In₃GaAl₂Sb₆ (P4̄m2, no. 115), +2% equibiaxial strain in (001), other strain components zero by MACE-MPA-0 (machine-learned potential) -> strain-induced change in total energy 7.739 meV atom⁻¹, average in-plane stress (σxx + σyy)/2 (tensile > 0) 1.807 GPa